β-Si<sub>3</sub>N<sub>4</sub>(0001) surface terminated with 6.0 NH<sub>2</sub> and 6.0 NH per nm², band of the Si-N stretch of NH2 bonded to Si (mixed with the motion of the slab's own bonds; skeletal bend at Si bonded to four N; 9 modes per cell), A<sub>cell</sub> = 1.5 nm² by rev-vdW-DF2 (remark: not checked against measurements) => IR intensity per cell from the dynamic dipole normal to the surface 170 km/mol
adsorbed AlCl2 on Al/Co-terminated CoAl(110) by RPBE//rev-vdW-DF2 (remark: the same calculation in rev-vdW-DF2 missed its lab check) => formation energy relative to Al(s), HCl(g) and H<sub>2</sub>(g) -3.11 eV
2-cation-layer rutile (P42/mnm) SnO<sub>2</sub>(100) slab in vacuum, zero adsorbate coverage by r2SCAN+rVV10 (remark: not checked against measurements) => out-of-plane distance between metal-ion layers 1 and 2, numbered from each free surface and averaged over the two 2.408 angstrom
amorphous InGaZnO4 of low density (5.53 g/cm³), Ga atom (bonded to 4 O at 1.81 to 1.88 Å) (the lower in coupling of 2 such), defect-free, quenched sample 8 by r2SCAN with semicore states (remark: such values missed their lab check; a learned potential made the glass; the sign means little, as η is near 1) => C_Q (e²qQ/h) of ⁷¹Ga -12.8 MHz
gallium(III) arsenide [F-43m], As vacancy at the antiphase boundary on (110), after in-plane rigid-body translation from the ideal configuration, in the +1 charge state by HSE06 on r2SCAN geometries (VASP) (remark: not checked against measurements; the reference site may not be converged) => segregation energy at the site closest to the fault plane (negative = bound) -0.978 eV
aqueous cleavage of the Si-O bond of Si(OH)2-O in the ring Si(OH)2O(SiH2O)3 (a cluster model of SiO2) by HF2⁻, with 3 extra explicit water molecules and 1 M etchant, via an associative route by LC-ωPBE-D3(BJ)/SMD//B3LYP-D4 (remark: this method missed its lab check; the change with temperature is unreliable) => log10(k<sub>Eyring</sub>/s⁻¹) per bond at 80 °C with 1 mol/L etchant 3.8
4H-silicon carbide [P6<sub>3</sub>mc], Ni<sub>C</sub>, at the 2a Wyckoff position with 4 Si nearest neighbours, average distance 1.89 Å by HSE06 (remark: less sure for a partly filled d or f shell; the host's gap may be too narrow; this method missed its lab check) => (2+/+) double donor level above the valence band 1.66 eV, (2+/+) double donor level below the conduction band 1.47 eV, (+/0) donor level above the valence band 1.90 eV, (+/0) donor level below the conduction band 1.24 eV, (0/−) acceptor level above the valence band 2.73 eV, (0/−) acceptor level below the conduction band 0.41 eV
ruthenium metal [P6<sub>3</sub>/mmc], Se_Ru at the (10-11) CTB by RPBE on r2SCAN geometries (remark: not checked against measurements) => E<sub>seg</sub> at the tighter in-plane site of the fault, negative for binding -0.789 eV
fcc Al(111) with an O coverage of 3.6 atoms/nm², randomly deposited and annealed, sample-averaged (N = 2), 111 Å² surface area per cell by r2SCAN (remark: the samples are probably one ordered structure) => avg. Al-O bond length, deposit–substrate 1.83 angstrom
hydrogenated amorphous carbon (a-C:H, 36 at.% H, C<sub>96</sub>H<sub>54</sub> cell), one CO2 molecule, at the diffusion bottleneck of one model cell, within a ring of 17 carbon atoms, centred 1.46 Å from the nearest atom of the undistorted glass, with a closest contact of 1.98 Å between O and H by PBE0-D3(BJ) on r2SCAN+rVV10 geometries (remark: not checked against measurements; the glass is a bond-switching model; for the intact gas, which may also react with the glass) => E<sub>a</sub> for permeation (highest transition state on the easiest route through the glass vs. the free gas) 1.90 eV, migration energy E<sub>m</sub> (deepest site to the peak of the lowest-barrier path across the glass) 2.06 eV
CH<sub>3</sub>CH<sub>2</sub>CH<sub>2</sub> adsorbate on the Co/Si-terminated CoSi<sub>2</sub>(110) facet by optB88-vdW//rev-vdW-DF2 (remark: the same calculation in rev-vdW-DF2 missed its lab check) => E<sub>form</sub> using CH<sub>4</sub> gas and H<sub>2</sub> gas as references 1.21 eV
gaseous GaMe2(dmp)⁺, doublet, cation of: (3-dimethylaminopropyl)dimethylgallium by ωB97X-D3(BJ) => E<sub>ZPE</sub> 6.566 eV
Tl-doped Si (Fd-3m, 3.12 at.% substitutional Tl, 1.5×10²¹ cm⁻³), neutral dopants in a periodic supercell, lattice constants fixed at the undoped r2SCAN values, -43m site symmetry by r2SCAN (remark: not checked against measurements) => mean nearest-neighbour distance of thallium 2.536 angstrom, magnitude of the Tl off-centring from the lattice site 0.00 angstrom, average first-nearest-neighbor (1NN) distance at the host site prior to substitution 2.357 angstrom
a-SiO<sub>2</sub> slab with 4.1 surface OH per nm², reaction O-H* + MoO2Cl2 → O-MoO2Cl* + HCl at a full inhibitor layer of bis(dimethylamino)dimethylsilane (bound by SiMe2(NMe2)2 + H* → SiC4H12N* + C2H7N; 2.1 per nm²), less one molecule per cell,, lateral cell area 1.45 nm², under 10 Pa of gas by transition-state theory on r2SCAN+rVV10 (remark: not checked against measurements; a higher saddle may lie on the way; an unconfirmed saddle; one patch of a glass that a learned potential made; the reference layer relaxed to a lower form; the slab has a lower form; with estimated vibrations) => log10 of the net turnover frequency in s⁻¹ at 250 °C, neglecting competing reactions -1.1, log10 of the net turnover frequency in s⁻¹ at 400 °C, neglecting competing reactions -1.0, log10 of the net turnover frequency in s⁻¹ at 550 °C, neglecting competing reactions -0.9
Ni-for-Mo substitution in a freestanding 2H-phase MoSe<sub>2</sub> monolayer by r2SCAN+rVV10+SOC (remark: its spin or shape changed in this method; such values missed their lab check) => (+/0) donor level above the valence band 0.00 eV, (+/0) donor level below the conduction band 1.47 eV, position of the +1/0 defect transition level relative to E<sub>vac</sub> -5.48 eV, (0/−) acceptor level above the valence band 0.99 eV, (0/−) acceptor level below the conduction band 0.47 eV, position of the 0/-1 defect transition level relative to E<sub>vac</sub> -4.49 eV
NH<sub>2</sub>/H-terminated AlN(10-10), with one NH<sub>2</sub> per surface Al and one H per surface N, reaction N-H* + MoO2Cl2 → N-MoO2Cl* + HCl (first ligand exchange), lateral cell area of 0.93 nm² by transition-state theory on ωB97M-V//r2SCAN+rVV10 (remark: r2SCAN+rVV10 missed its lab check on barriers; a lower path may exist; the products lie above the transition state) => lg(k/s⁻¹), adsorbed state → TS, at 100 °C 3.1, lg(k/s⁻¹), adsorbed state → TS, at 200 °C 5.2, lg(k/s⁻¹), adsorbed state → TS, at 300 °C 6.6, lg(k/s⁻¹), adsorbed state → TS, at 400 °C 7.6
a free-standing (011) film of 8 cation layers cut from polar orthorhombic (Pca21) HfO2, polar axis c, with 2 × (O replaced by 2 F) on each face per 37 Å² cell by one-shot HSE06 on r2SCAN+rVV10 orbitals and geometries (remark: not checked against measurements; the k-mesh can miss a band edge) => electron affinity from the bulk CBM at the positive polar surface 3.28 eV, electron affinity of the P− face measured from the bulk E<sub>C</sub> 5.23 eV
wurtzite Al0.75Sc0.25N with Si on 6.25% of the cation sites and compensating vacancies on 2.08% of the cation sites, (0001) film at -1% biaxial strain, one quasi-random Al32Sc12Si3N48 cell by PBEsol (remark: not checked against measurements) => ε<sub>⊥</sub>^S (static, E ⊥ c) 9.71, κ<sub>33</sub> (static, fixed strain) 12.62
gas-phase silylation reaction AlH(CH<sub>3</sub>)<sub>2</sub> + SiH<sub>4</sub> → AlH(SiH<sub>3</sub>)(CH<sub>3</sub>) + CH<sub>4</sub> by ωB97M-V//ωB97X-D3(BJ) (remark: not checked against measurements) => enthalpy of reaction at 298 K 4.9 kJ mol⁻¹, Gibbs free energy of the products relative to the reactants at 100 °C and 1 bar 1.6 kJ mol⁻¹, Gibbs free energy of the products relative to the reactants at 200 °C and 1 bar 0.8 kJ mol⁻¹, Gibbs free energy of the products relative to the reactants at 300 °C and 1 bar -0.1 kJ mol⁻¹, Gibbs free energy of the products relative to the reactants at 400 °C and 1 bar -0.8 kJ mol⁻¹
pristine Cu(110), reaction BuSH → SH* + C4H9* (BuSH = butanethiol), lateral cell area 1.08 nm², under 10 Pa of gas by transition-state theory on rev-vdW-DF2//r2SCAN+rVV10 (remark: this method missed its lab check on sticking probabilities; the product can fall back, so it assumes a further step that takes 1 s; with estimated vibrations) => log10 of the net turnover frequency in s⁻¹ at 150 °C, neglecting competing reactions -0.3, log10 of the net turnover frequency in s⁻¹ at 250 °C, neglecting competing reactions -0.3, log10 of the net turnover frequency in s⁻¹ at 350 °C, neglecting competing reactions -1.1, log10 of the net turnover frequency in s⁻¹ at 450 °C, neglecting competing reactions -2.7
clean TiN(100), reaction EtSH → SH* + C2H5* (EtSH = ethanethiol), lateral cell area 1.16 nm², under 10 Pa of gas by transition-state theory on r2SCAN+rVV10 (remark: this method missed its lab check on sticking probabilities; a lower path may exist; the product can fall back, so it assumes a further step that takes 1 s; with estimated vibrations) => log10 of the net turnover frequency in s⁻¹ at 150 °C, neglecting competing reactions -0.2, log10 of the net turnover frequency in s⁻¹ at 250 °C, neglecting competing reactions -0.1, log10 of the net turnover frequency in s⁻¹ at 350 °C, neglecting competing reactions -0.9, log10 of the net turnover frequency in s⁻¹ at 450 °C, neglecting competing reactions -2.5
clean monoclinic WO<sub>3</sub>(001), ordered monolayer of the phosphonic acid C4H11O3P (R-PO(OH)2 → RPO3H* + H*, R = butyl, H* on a surface anion) by BEEF-vdW on rev-vdW-DF2 geometries (remark: this kind of calculation missed its lab check; at one density or more, protons moved, so the layer isn't quite the equation's product) => coverage Γ with the lowest energy per adsorbed molecule (1.84 or 3.69) 1.84 molecules/nm²
amorphous In-Ga-Zn-O (In:Ga:Zn = 5:1:3), O atom (bonded to 2 In and 2 Zn; 2.73 Å from the defect) at an O vacancy holding one H (charge +1; as H on metal; the missing O was bonded to 2 In and 2 Zn; nearest metals Zn at 1.7 Å, In at 2.5 Å, In at 2.7 Å, Zn at 2.8 Å and Ga at 3.1 Å) by LAK on r2SCAN geometries (remark: such values missed their lab check; a learned potential made the glass; includes a lasting rearrangement of the glass) => NQCC C_Q for ¹⁷O -1.45 MHz
oxygen vacancy with 2 incorporated hydrogen atoms near the interface of amorphous Al<sub>2</sub>O<sub>3</sub> on amorphous InGa<sub>3</sub>Zn<sub>2</sub>O<sub>8</sub>, d<sub>int</sub> = 0.3 Å (in a-InGa<sub>3</sub>Zn<sub>2</sub>O<sub>8</sub>, from interface #1) by HSE06 (remark: one site in one model; includes a wider rearrangement of the stack; a lower structure may be missing; the passivant doesn't stay bonded at the defect; a nearby site is lower; a lower state of another sort isn't counted; an unsure charge correction; its depth differs with its charge; not checked against measurements) => E<sub>bind</sub>(2 H) referenced to free atoms, positive for binding, at E<sub>F</sub> = E<sub>V</sub> of a-InGa<sub>3</sub>Zn<sub>2</sub>O<sub>8</sub> 9.00 eV, E<sub>B</sub> (positive = exothermic binding) from 2 atomic H, midgap E<sub>F</sub> in a-InGa<sub>3</sub>Zn<sub>2</sub>O<sub>8</sub> 6.14 eV
the gas-phase reaction Hf(CH3)2Cp2 + SiCl(OSiH3)3 → Hf(CH3)Cp2Cl + Si(CH3)(OSiH3)3, second reactant: a molecular model of a chloride; surface modeled: silica by ωB97X-D3(BJ) => entropy change of the reaction at 298 K and 1 bar -24.3 J/(mol K), zero-point vibrational energy contribution to the heat of reaction 6.7 kJ mol⁻¹
Pt2Al3 [P-3m1], interstitial Pt by PBEsol + transition-state theory with r2SCAN vibrations (remark: the same calculation in r2SCAN missed its lab check on diffusion in compounds) => log10 of the defect diffusivity in the basal plane in cm²/s at 300 °C -20.6
a-Al<sub>2</sub>O<sub>3</sub> between two TaN(001) contacts (4.8 extra O/nm²), mean line of the regular Ta atoms inside the electrode in a stack by PBEsol ΔSCF on r2SCAN geometries (remark: one small model of the interface; the stack has a lower, rebuilt form) => Ta 4f binding energy relative to gas-phase TaF<sub>5</sub> (solid referenced to the Fermi level, gas to the vacuum level) -11.28 eV
amorphous In-Ga-Zn oxide (In:Ga:Zn = 2:3:1), O atom (of those within 4 Å) whose 1s level changes most at an O vacancy (charge 0) by LAK ΔSCF on r2SCAN geometries (remark: not checked against measurements; a learned potential made the glass; some sites may ionize in a larger cell) => avg. ΔBE(O 1s) (7 sites, vs. mean O BE of the defect-free film) -0.23 eV, XPS binding-energy shift of O 1s from the oxygen average in the defect-free film (lowest value among 7 sites) -0.65 eV, highest of 7 site-resolved oxygen 1s binding-energy shifts, with the oxygen mean in the defect-free film taken as zero 0.43 eV, 1σ spread of the O 1s core-level binding-energy shift over 7 sites 0.41 eV
Sn on In's site in free-standing monolayer InSe by HSE06 (remark: a lower bound, as the guest's own compounds aren't counted; not checked against measurements) => formation energy E<sub>f</sub> of the neutral defect in the In-rich limit, relative to alpha-Sn 1.50 eV, formation energy E<sub>f</sub> of the neutral defect in the Se-rich limit, relative to alpha-Sn 0.21 eV
unsupported (010) nanosheet comprising 6 cationic layers of orthorhombic Pca21-ZrO<sub>2</sub>, bulk P along [001], NH<sub>3</sub> surface density of 2 per 27 Å² on each of the two faces by HSE06 on r2SCAN+rVV10 geometries (remark: not checked against measurements) => surface energy (mean of both faces, relative to the crystal and free NH3 at 0 K) 0.82 J m-2, formation energy relative to monoclinic P21/c bulk and gas-phase NH<sub>3</sub> at 0 K 292.3 meV per cation, E<sub>rel</sub> of the parent crystal (reference: bulk monoclinic P21/c) 62.7 meV per cation, total-energy change on adsorption per NH<sub>3</sub> added to the pristine slab (negative if stabilizing) -0.772 eV
V_Sn point defect in a suspended SnO monolayer by r2SCAN+rVV10 (remark: such values missed their lab check) => (+/0) donor level above the valence band 0.04 eV, (+/0) donor level below the conduction band 3.37 eV, position of the +1/0 defect transition level relative to E<sub>vac</sub> -5.81 eV, (0/−) acceptor level above the valence band 0.95 eV, (0/−) acceptor level below the conduction band 2.47 eV, position of the 0/-1 defect transition level relative to E<sub>vac</sub> -4.91 eV
gaseous MoF5(SMe), name: pentafluoro(methanethiolato)molybdenum by ωB97M-V//ωB97X-D3(BJ) => E(cation//cation) − E(cation//neutral) -0.95 eV, energy change on structural relaxation of the anion after vertical electron attachment -0.75 eV